DFT (r2SCAN) gives ordered Mg0.25Zn0.75Ag (Pmm2, no. 25) a DOS(E_F) of 0.26 per eV per atom.